First-principles data

Crystal  System  Theory  Remark  Quadrupole coupling constant C_Q of ¹¹⁵In [MHz]  Asymmetry parameter η of the electric field gradient tensor
underdense amorphous InGaZnO4 of density 4.75 g/cm³  In atom (with a share of the trapped electrons; neighbours O at 2.13, 2.15 and 2.16 Å; nearest metal Zn at 2.51 Å; 2.85 Å from the defect) at interstitial H (charge -1; as a hydroxyl; nearest metals Ga at 2.4 Å, In at 2.5 Å, Zn at 2.7 Å, In at 2.9 Å and In at 3.0 Å)  r²SCAN  such values missed their lab check, which had only other elements; a learned potential made the glass; metals trap two of the electrons, and in HSE06 such forms are almost never as stable as charge +1; the sign means little, as η is near 1  348  0.88